anatase TiO2:In,Mo (2 In and 1 Mo at Ti sites, 8-formula-unit cell), lowest-energy arrangement identified, zero stress, space group P1, ideal anatase setting with a ≤ b, monodomain, clamped (constant-strain) response at 0 K | DFT-LDA (remark: the same calculation in r2SCAN+rVV10 missed its lab check; the cell is polar, so this may be a frozen ferroelectric's response) | lowest principal static permittivity 18.6 | middle principal static permittivity 53.0 | highest principal static permittivity 72.2
rutile-structured TiO2 with 2 aluminum substituted for titanium and 1 missing oxygen atom per 8 formula units, lowest-energy configuration found, (101) film under +2% biaxial strain, space group P1, ideal rutile axes, single domain, 0 K, constant strain | DFT-LDA (remark: the same calculation in r2SCAN+rVV10 missed its lab check; undoped rutile TiO2 comes out much too soft) | lowest principal static permittivity 27.0 | middle principal static permittivity 30.1 | highest principal static permittivity 80.4
rutile TiO2 with 1 Ca for Ti and 2 interstitial H in 8 formula units, lowest arrangement found, stress-free, space group Cm, the ideal rutile cell's axes a ≤ b, single domain at 0 K and fixed strain | DFT (PBEsol) (remark: the same calculation in r2SCAN+rVV10 missed its lab check; undoped rutile TiO2 comes out much too soft) | lowest principal static permittivity 29.0 | middle principal static permittivity 52.5 | highest principal static permittivity 111
Ge-substituted rutile TiO2 (1 Ge_Ti per 8-f.u. cell), single-domain (110) film, 0% epitaxial strain, C2/m phase, parent rutile axes a ≤ b, T = 0 K, fixed strain | DFT-LDA (remark: the same calculation in r2SCAN+rVV10 missed its lab check; for one orientation of the dopants; undoped rutile TiO2 comes out much too soft) | lowest principal static permittivity 124 | middle principal static permittivity 129 | highest principal static permittivity 151
perovskite SrZrO3, (001) film at +3% biaxial strain, space group Pnma, pseudocubic axes a ≤ b, single domain at 0 K and fixed strain | r²SCAN+rVV10 with PBEsol's Born charges and ε∞ (remark: not checked against measurements) | lowest principal static permittivity 31.0 | middle principal static permittivity 55.2 | highest principal static permittivity 94.8
rutile TiO2, (111) film at +1% biaxial strain, space group C2/c, the ideal rutile cell's axes a ≤ b, single domain at 0 K and fixed strain | r²SCAN+rVV10 with PBEsol's Born charges and ε∞ (remark: this method missed its lab check; its symmetry isn't settled; undoped rutile TiO2 comes out much too soft) | lowest principal static permittivity 218 | middle principal static permittivity 264 | highest principal static permittivity 630
SrTiO3 crystallized in a perovskite lattice, (111) layer, 0% equibiaxial strain, P-1 monodomain, pc axes a ≤ b ≤ c, constant-strain conditions at 0 K | DFT-LDA (remark: the same calculation in r2SCAN+rVV10 missed its lab check; a very soft mode makes the permittivity uncertain normal to the film; functionals disagree over twofold along one direction; functionals disagree on whether it's polar; omits the quantum motion that keeps real SrTiO3 non-polar) | lowest principal static permittivity 421 | middle principal static permittivity 870 | highest principal static permittivity 1510
rutile TiO2 with 1 Mg for Ti and 1 O vacancy in 8 formula units, lowest arrangement found, (110) film at +2% biaxial strain, space group P1, the ideal rutile cell's axes a ≤ b, single domain at 0 K and fixed strain | DFT (PBEsol) (remark: the same calculation in r2SCAN+rVV10 missed its lab check; for one orientation of the dopants; the cell is polar, so this may be a frozen ferroelectric's response; undoped rutile TiO2 comes out much too soft) | lowest principal static permittivity 48.5 | middle principal static permittivity 57.4 | highest principal static permittivity 231
Ge-substituted rutile TiO2 (1 Ge_Ti per 16-f.u. cell), stress-free, space group Fmmm, the ideal rutile cell's axes a ≤ b, single domain at 0 K and fixed strain | r²SCAN+rVV10 with PBEsol's Born charges and ε∞ (remark: this method missed its lab check; functionals disagree over twofold along one direction; undoped rutile TiO2 comes out much too soft) | lowest principal static permittivity 179 | middle principal static permittivity 180 | highest principal static permittivity 284
8-formula-unit SrTiO3 perovskite supercell with 4 Ca substituted for Sr, one quasi-random cell, (001) film at 0% biaxial strain, space group Pm, pseudocubic axes a ≤ b, single domain at 0 K and fixed strain | DFT-LDA (remark: the same calculation in r2SCAN+rVV10 missed its lab check; the perovskite cell's tilts and polarity may come from its cation order; for one orientation of the dopants; the cell is polar, so this may be a frozen ferroelectric's response; omits the quantum motion that keeps real SrTiO3 non-polar) | lowest principal static permittivity 50.9 | middle principal static permittivity 129 | highest principal static permittivity 388
Al/Ta co-substituted rutile TiO2 (1 Al and 1 Ta per 8 f.u., each replacing one Ti), most stable configuration found, (001)-oriented film, 0% in-plane biaxial strain, Cm symmetry, axes of the ideal rutile cell, a ≤ b, monodomain, fixed strain, 0 K | DFT (PBEsol) (remark: the same calculation in r2SCAN+rVV10 missed its lab check; the cell is polar, so this may be a frozen ferroelectric's response; undoped rutile TiO2 comes out much too soft) | lowest principal static permittivity 101 | middle principal static permittivity 105 | highest principal static permittivity 151
Hf-site co-substituted SrHfO3 perovskite (1 Y + 1 Nb, 8-f.u. cell), lowest arrangement found, stress-free, space group P-1, pseudocubic axes a ≤ b ≤ c, single domain at 0 K and fixed strain | DFT (PBEsol) (remark: the same calculation in r2SCAN+rVV10 missed its lab check) | lowest principal static permittivity 31.4 | middle principal static permittivity 43.5 | highest principal static permittivity 55.3